rev-vdW-DF2 run on monoclinic KPtAsS2 [P21, monoclinic] finished: ρ_calc = 5.08 g/cm3, E_compound − E_competing phases = 17 meV per atom
DFT-r2SCAN run on orthorhombic NbZnGaAl [Pmmm, orthorhombic] finished: rigidity modulus = 80 GPa, Young's modulus of elasticity = 200 GPa
r²SCAN+rVV10 run on Sb16S3F42 [P1] finished: mean atomic volume = 16.6 Å^3/atom
a learned potential, on a structure that the potential relaxed and DFT didn't run on trigonal V2CS2 [P-3m1, trigonal] finished: equilibrium volume V0 from ML force field relaxation only (no DFT relaxation) = 13.38 Å^3/atom, energy of formation ΔEf from a machine-learned interatomic potential at the geometry optimized with that potential rather than DFT = -0.795 eV per atom, ΔE_MLIP vs. competing phases (MLIP-relaxed, not DFT-relaxed) = 126 meV per atom
DFT-r2SCAN run on LiZn5Ti12O30 [Amm2], (101) surface finished: surface energy γ = 0.93 J/m^2
DFT-r2SCAN run on triclinic ordered Ga1.125Al0.875O3 [P1, triclinic] finished: mean atomic volume = 9.7 Å^3/atom
r²SCAN+rVV10 run on triclinic Ca3TaF11 [P-1, triclinic] finished: ρ_calc = 4.59 g/cm3, E_compound − E_competing phases = 39 meV per atom, E_coh = 5.60 eV per atom
r²SCAN+U+rVV10 run on NiSeO3 [Pnma] finished: ρ_calc = 5.67 g/cm3, E_compound − E_competing phases = -41 meV per atom
DFT-HSE06 run on TlI-type thallium bromide finished: calculated smallest direct band-gap energy Eg,dir = 2.69 eV [experimental value: TlBr (CsCl structure, Pm-3m): smallest direct gap 3.02 eV (4.2 K, X6+ to X6-)]
DFT-HSE06 run on monoclinic KSnPS4 [P21, monoclinic] finished: calculated bandgap energy = 2.74 eV
DFT-HSE06 run on monoclinic KLiGe2O5 [P21/c, monoclinic] finished: mean atomic volume = 14.6 Å^3/atom
DFT-r2SCAN run on monoclinic Co8Ge3As5(011) surface [Pm, monoclinic], slab: large finished: ΔE_H* (r2SCAN) = -0.39 eV, ΔE_S* (r2SCAN) = -1.27 eV, r²SCAN adsorption energy difference ΔE_H* − ΔE_S* = 0.88 eV